{"compound": "Mn10Zn2C5", "space_group": "C2/m", "method": "r2SCAN", "modulus of elasticity in shear [GPa]": 77, "Young's modulus E [GPa]": 193}
{"compound": "Ti₆O₇N₃", "space_group": "Cm", "method": "r2SCAN", "modulus of elasticity in shear [GPa]": 90, "Young's modulus E [GPa]": 236}
{"compound": "Ca₂Th₃Ge₃", "space_group": "P6₃/mcm", "method": "PBEsol", "modulus of elasticity in shear [GPa]": 33, "Young's modulus E [GPa]": 86}
{"compound": "ZnAlCrS₄", "space_group": "Imma", "method": "r2SCAN", "modulus of elasticity in shear [GPa]": 50, "Young's modulus E [GPa]": 127}
{"compound": "AgSc15O15(SeO3)7(SeO4)", "space_group": "P1", "method": "r2SCAN", "modulus of elasticity in shear [GPa]": 43, "Young's modulus E [GPa]": 110}
{"compound": "CsAcO₂", "space_group": "P6₃/mmc", "method": "r²SCAN+rVV10", "modulus of elasticity in shear [GPa]": 27, "Young's modulus E [GPa]": 72}
{"compound": "Ga₂Ti₄O₉", "space_group": "C2/c", "method": "r2SCAN", "modulus of elasticity in shear [GPa]": 56, "Young's modulus E [GPa]": 147}
{"compound": "MgZnTiO₄", "space_group": "P4₁22", "method": "r2SCAN", "modulus of elasticity in shear [GPa]": 81, "Young's modulus E [GPa]": 209}
{"compound": "La₁₃Nd₆O₂₈", "space_group": "P3̄m1", "method": "r2SCAN", "modulus of elasticity in shear [GPa]": 33, "Young's modulus E [GPa]": 91}
{"compound": "Hf₂Ta₄Al₇", "space_group": "R3̄m", "method": "r2SCAN", "modulus of elasticity in shear [GPa]": 100, "Young's modulus E [GPa]": 247}
{"compound": "InCrNbO7", "space_group": "P3", "method": "r²SCAN+rVV10", "modulus of elasticity in shear [GPa]": 34, "Young's modulus E [GPa]": 85}
{"compound": "CdRh₂S₄", "space_group": "Fd3̄m", "method": "r²SCAN+rVV10", "modulus of elasticity in shear [GPa]": 37, "Young's modulus E [GPa]": 101}
{"compound": "Mn₁₁O₁₂", "space_group": "P4/nmm", "method": "r²SCAN+U", "modulus of elasticity in shear [GPa]": 66, "Young's modulus E [GPa]": 173}
{"compound": "Y₂Th₂UO₁₀", "space_group": "R3̄m", "method": "r2SCAN", "modulus of elasticity in shear [GPa]": 85, "Young's modulus E [GPa]": 222}
{"compound": "MgTi₂ON₂", "space_group": "I4/mmm", "method": "r2SCAN", "modulus of elasticity in shear [GPa]": 179, "Young's modulus E [GPa]": 430}
{"compound": "Zr₂Re₇N₁₄", "space_group": "Cmcm", "method": "r2SCAN", "modulus of elasticity in shear [GPa]": 136, "Young's modulus E [GPa]": 342}